DFT results

Crystal & System & Method & Remark & Result \\
\hline
H-terminated diamond(111), one H per top-layer C atom & etch step (*C)3CH + HF(g) → (*C)2CHF + *CH (HF breaking the C-C back bond), periodic slab with a lateral area of 0.88 nm² & r2SCAN+rVV10 & its k-points omit Γ, so the gap may be too wide & E$_{HOMO}$ − E$_{vac}$ of the slab before reaction -3.98 eV; E$_{LUMO}$ − E$_{vac}$ of the slab before reaction -0.61 eV \\
(101) face of α-cristobalite (SiO$_{2}$) bearing 4.9 single silanols (≡Si–OH) per square nanometre & reaction O-H* + Si2Cl6 + H2O → O-Si(SiCl3)Cl2* + HCl + H2O (first ligand exchange; SiCl3 = trichlorosilyl), periodic cell with a 1.63 nm² cross section & r2SCAN+rVV10 & - & E$_{HOMO}$ − E$_{vac}$ of the slab before the reaction step -8.31 eV; vacuum-referenced LUMO level of the slab prior to the reaction -1.60 eV; E$_{HOMO}$ (slab, vs. vacuum, after reaction, any gas product removed) -7.85 eV; energy of the slab's lowest unoccupied state relative to the vacuum level after reaction and removal of any gas-phase product -1.72 eV \\
chlorinated α-Al$_{2}$O$_{3}$(0001) surface: 5.1 terminal Cl per nm², 5.1 bridging OH per nm² & reaction O-H* + BCl3 → O-BCl2* + HCl (first ligand exchange), periodic cell with a 1.37 nm² cross section & r2SCAN+rVV10 & - & E$_{HOMO}$ − E$_{vac}$ of the slab before the reaction step -8.77 eV; vacuum-referenced LUMO level of the slab prior to the reaction -2.81 eV \\